Simulation summary

* MgFe2F6 (Pnnm): r²SCAN+U average spin moment per Fe atom including induced moments 4 μ_B
* Sr2YCu2CrO8 (P4/mmm, No. 123): r2SCAN average spin moment per Cu atom including induced moments 0.61 μ_B, average spin moment per Cr atom including induced moments 0.95 μ_B
* NiIr3 (Cmmm, No. 65): r2SCAN average spin moment per Ni atom including induced moments 1.16 μ_B
* La2FeSbO7 (Imma): r2SCAN average spin moment per Fe atom including induced moments 4.88 μ_B